First-principles data

According to DFT-PBEsol, NbCrN2 in P-6m2 has a net magnetization of 0.10 μB per atom.

At the DFT-PBEsol level, Ta3VO10 in Pm (+1.5% biaxial strain in the (100) plane) shows a total energy per atom referenced to zero strain of 8.063 meV/atom and a ⟨σ_∥⟩ (tension positive) of 6.392 GPa.

According to DFT-PBEsol, Pb4TiRuTa2O12 in I4/mmm has a heat of formation of -2.02 eV atom⁻¹.

According to DFT-PBE, HfGeTi2O8 in P422, No. 89 (at a pressure of 15 GPa) has a theoretical smallest valence-to-conduction band gap at the same k-point of 0.736 eV.

According to DFT (LDA), SnGe2SeTe2 in P3m1, No. 156 (shear strain of +3.6% between the [0001] and [1-100] directions) has a total energy per atom referenced to zero strain of 4.634 meV/atom and a shear stress τ of 1.580 GPa.

At the HSE06@PBE level, SrGaGeH in P3m1, No. 156 ((10-10) biaxial strain, ε_∥ = +2%, ε_⊥ = 0) shows a theoretical smallest valence-to-conduction band gap at the same k-point of 0.663 eV.

According to PBE+U, cubic SrTiO3 in Pm-3m, No. 221 (under biaxial strain of +2.4% in the (001) plane) has a total energy per atom referenced to zero strain of 14.18 meV/atom and a ⟨σ_∥⟩ (tension positive) of 7.244 GPa.

At the WC level, BaCuSb in P63/mmc (at 1 GPa) shows a density of states N(E) averaged over approximately E_F ± 0.2 eV of 0.138 states/eV per atom.

According to GW (G0W0 from PBE), hexagonal La2O3 in P-3m1, No. 164 (under biaxial strain of -1.6% in the (0001) plane) has a theoretical E_g of 5.79 eV. Experiment gives unstrained La2O3 (P-3m1) a band gap of 6.0 eV (indirect, approximate).

At the PBE+D3(BJ) level, MgCd2Zn3O6 in P3m1, No. 156 (under biaxial strain of +2% in the (0001) plane) (remark: doubtful: the gap is so narrow that the bands may be inverted) shows a m_e* of 0.12 mₑ.

According to DFT-PBEsol, TaWC2 in P4/mmm, No. 123 (remark: without LO-TO splitting) has a highest optical phonon frequency at Γ of 633 1/cm.

According to PET-OMat-S (machine-learned potential), TiTaSiGe in Pmmm, No. 47 (under biaxial strain of -4.5% in the (001) plane) has a total energy per atom referenced to zero strain of 31.84 meV/atom and a ⟨σ_∥⟩ (tension positive) of -7.514 GPa.

At the PBE+D3(BJ) level, 1T-SnSSe (remark: without LO-TO splitting) shows a highest optical phonon frequency at Γ of 307 1/cm.

At the DFT-PBEsol level, RbFeF4 in P4/mmm, No. 123 (under biaxial strain of +1% in the (001) plane) shows a total energy per atom referenced to zero strain of 1.404 meV/atom and a ⟨σ_∥⟩ (tension positive) of 1.397 GPa.

At the DFT-PBE level, CoAgCu2 in P4/mmm, No. 123 (at a pressure of 7.5 GPa) shows a lattice constant a of 2.632 angstrom, a cell parameter along the c axis of 7.272 angstrom, a volumetric mass density of 9.687 g/cm^3, a mean nearest-neighbour distance of 2.523 angstrom, a distance from cobalt to the closest atom in its first coordination shell of 2.486 angstrom and a longest Co–neighbour distance in the first coordination sphere of 2.632 angstrom.

At the RPBE level, ordered Sc0.5Al0.5N in R3m, No. 160 shows a theoretical smallest valence-to-conduction band gap at the same k-point of 3.180 eV.